DFT results

With r2SCAN+rVV10//rev-vdW-DF2, we obtain for the reaction MoO2Cl2* + B* → MoO2Cl* + BCl* on Mo(110) precovered with 23.2 B per nm² (1.12 nm² surface supercell) (remark: the same calculation in rev-vdW-DF2 missed its lab check on clean surfaces' barriers; the barrier may be far too high, as the path may not begin at the reactant's lowest pose) an E_act vs. separately adsorbed reactants of 2.47 eV. With rev-vdW-DF2, we obtain for the reaction Ru(dmpd)2* + H* → Ru(dmpd)* + Hdmpd* on Ru(10-11) (Hdmpd: 2,4-dimethyl-1,3-pentadiene, dmpd: 2,4-dimethylpentadienyl) (remark: this method missed its lab check; the path may rise further; only an estimate, as no saddle converged) an E_act vs. separately adsorbed reactants of 1.37 eV.